* CsCdBrCl2 [P4/mmm]: DFT (PBEsol) hole eff. mass (directional harmonic avg.) 0.490 m0
* MnFePtNi3 [P4mm], (110) surface, 3.7 Å film: HSE06 hybrid DFT (remark: doubtful: it includes the strain energy of another functional's geometry) surface energy σ 1.65 J/m2
* VMoSi, (10-10) film, approximately 12 Å thick, indexed in the ordered unit cell, with Zr on the outermost V sites: r2SCAN meta-GGA density of states within about 0.2 eV of the Fermi energy 0.606 states/eV per atom
* hexagonal perovskite Ba5Nb4O15, Co-for-Nb substitution (3-fold site), on 1 of 4 sublattice sites: EV93 net spin magnetic moment per cell 2.004 Bohr magnetons, maximum spin magnetic moment on a single atom 1.146 Bohr magnetons
* BaCaSi(010) slab [Pnma], 12.5 Å thick film: HSE06 hybrid DFT computed energy gap 0.61 eV
* La7RuPt4 [Cm], Co substituting for Pt (site 4 of 4), 1 in 12: DFT (PBEsol) density of states within about 0.4 eV of the Fermi energy 0.734 states/eV per atom
* LiMnIrO6(11-20) slab [P312], 5.0 Å thick film: DFT (PBEsol) (remark: doubtful) surface energy σ 0.70 J/m2
* Y3AlSe2 [Immm], (001) surface, 19.0 Å film: HSE06 hybrid DFT (remark: doubtful) electron work function 2.68 eV
* MgAg2SiTe4 [I-42m], (100) surface, 6.3 Å film: r2SCAN meta-GGA (remark: doubtful: the cells may differ in a second way, such as a distortion that only some of them made, so their differences needn't come from the stated change) IP 5.55 eV
* Ba2SbAs3P2 [P1]: DFT (PBEsol) enthalpy of mixing ΔH_mix from the C2/m end members BaAs2P and BaSb2P 9.856 meV atom⁻¹
* Y3Se2S2 [C2/m]: MACE-MPA-0 (machine-learned potential) bulk modulus K 48 GPa
* YPt2GaGe(100) slab [P4/nmm], 4.1 Å thick film: DFT (PBEsol) electron work function 3.78 eV
* SrZnBiF [P4/nmm], Ge substituting for Bi, 1 in 8: HSE06 hybrid DFT computed maximum bandgap in the neighbourhood of the Fermi energy 0.442 eV, computed E_LUMO − E_HOMO 0.000 eV
* Ga3AlAs3Sb [R3m], neutral Al monovacancy (next to 1 As and 3 Sb), 48-atom supercell: rev-vdW-DF2 computed E_LUMO − E_HOMO 0.000 eV
* Nb, (001) film, ca. 14 Å thick, outermost niobium exchanged for molybdenum: DFT-LDA density of states within about 0.2 eV of the Fermi energy 0.816 states/eV per atom
* Cd3HgZn4S8 [Pm], In substituting for Cd (site 3 of 3), 1 in 6: r2SCAN meta-GGA computed maximum bandgap in the neighbourhood of the Fermi energy 1.388 eV, computed E_LUMO − E_HOMO 0.000 eV
* NbSn2S6 [C2/m]: DFT-LDA density of states within about 0.4 eV of the Fermi energy 0.289 states/eV per atom
* LiMgFeO3 [C2]: r2SCANh computed maximum bandgap in the neighbourhood of the Fermi energy 2.939 eV, computed E_LUMO − E_HOMO 2.939 eV, maximum spin magnetic moment on a single atom 4.101 Bohr magnetons
* Zr4Zn2In5 [P2/m], neutral Zr monovacancy (13-fold site), 33-atom supercell: DFT-LDA density of states within about 0.4 eV of the Fermi energy 0.561 states/eV per atom
* Mo8Cr4S8AsSe15 [P3m1]: GAM (remark: doubtful: the moment doesn't fit the electron count, so bands are partly filled on this k-mesh) computed E_LUMO − E_HOMO 0.000 eV
* La3Y2LuO9 [P3m1], N substituting for O (next to 2 La, 1 Lu and 1 Y), 11.1% N: HSE06 hybrid DFT lattice parameter a 6.127 Å, lattice constant c 9.489 Å, ⟨d_NN⟩ (dopant site, 4-fold coordination) 2.424 Å, relative change in volume per atom 1.637 %
* TiCoNiCu(110) slab [P4mm], 4.2 Å thick film: AM05 (remark: doubtful: the average over energy may be far from the value at the Fermi level itself, and can even change the other way) density of states within about 0.2 eV of the Fermi energy 0.975 states/eV per atom
* Ga5N2P2Sb [R3m]: DFT (PBEsol) computed energy gap 0.00 eV
* layered LiRhO2, neutral Rh monovacancy, 28-atom supercell: r2SCAN meta-GGA net spin magnetic moment per cell 3 Bohr magnetons, maximum spin magnetic moment on a single atom 0.273 Bohr magnetons
* ordered ZnSe0.75Te0.25 [Pmm2], S-for-Te substitution, on 1 of 4 sublattice sites: r2SCAN+D3(BJ)-ATM substitutional energy -0.79 eV
* PbBAsO5 [P3_1]: r2SCAN meta-GGA computed maximum bandgap in the neighbourhood of the Fermi energy 4.207 eV, computed E_LUMO − E_HOMO 4.207 eV
* La3Pt2Si4 [C2/m]: r2SCAN meta-GGA lattice parameter a 11.47 Å, length of lattice vector b 4.177 Å, lattice constant c 8.463 Å, crystal density 7.609 g/cm³, mean NN distance 2.673 Å, β angle of the conventional unit cell 98.48 degrees
* Zr2Rh2Ag [P4/mbm], (100) surface, 3.7 Å film: DFT (PBEsol) (remark: doubtful) density of states within about 0.2 eV of the Fermi energy 0.801 states/eV per atom
* melilite-type Ba2CuGe2O7(100) slab, 4.2 Å thick film: SOGGA electron affinity 3.71 eV
* YIr5 [P6/mmm]: r2SCAN meta-GGA density of states within about 0.4 eV of the Fermi energy 1.177 states/eV per atom
* HfZr2TaN4 [P3m1], neutral Zr monovacancy (site 1 of 2), 32-atom supercell: HSE06 hybrid DFT density of states within about 0.4 eV of the Fermi energy 0.168 states/eV per atom
* Cs3AgF4 [Immm], (100) surface, 4.0 Å film: HSE06 hybrid DFT computed energy gap 3.68 eV